First-principles data

With PBEsol on HSE06 geometries, we obtain for a pair made of substitutional carbon on the oxygen site and substitutional titanium on the indium site in bixbyite indium(III) oxide (space group Ia-3) (charge +2, spin 1/2, on the In site with 6 O at a mean 2.19 Å, about C1 symmetry, nucleus: In with 5 O at 2.16 to 2.20 Å and 1 C at 2.40 Å, 2.4 Å from the atom with the most spin) a ¹¹⁵In nuclear quadrupole coupling constant of 113 MHz and a spin-up minus spin-down electron count in the atom's Voronoi cell of 0.041 electrons.